Computed values

Within PBE0-D3(BJ), gaseous Mg(NEt2)2 is found to have a Mg-N internuclear separation (center-ligand) of 1.909 angstrom, an IAO partial charge of the central Mg atom of 1.58 e and a q(Mg) of the central atom from Bader analysis of 1.68 e. Within PBE0-D3(BJ), gaseous Mg(hmds)2 (hmds: bis(trimethylsilyl)amido) is found to have a Mg-N internuclear separation (center-ligand) of 1.919 angstrom, an IAO partial charge of the central Mg atom of 1.64 e and a q(Mg) of the central atom from Bader analysis of 1.71 e. gaseous Mg(NH2)2 was studied in PBE0-D3(BJ), where its Mg-N internuclear separation (center-ligand) equals 1.886 angstrom, its IAO partial charge of the central Mg atom equals 1.63 e and its q(Mg) of the central atom from Bader analysis equals 1.70 e. Within ωB97X-D3(BJ), gaseous Mg(NH2)(OtBu)⁻ (doublet, anion of: amido(tert-butoxo)magnesium) is found to have a r(Mg-N) of 1.961 angstrom, a r(Mg-O) of 1.885 angstrom and a ∠N–Mg–O of 121 degrees. gaseous Mg(iPr-amd)⁺ (singlet, cation of: (N,N'-diisopropylacetamidinato)magnesium) was studied in ωB97X-D3(BJ), where its central atom–ligand distance d(Mg–N) equals 1.939 angstrom and its θ_N-Mg-N equals 71 degrees.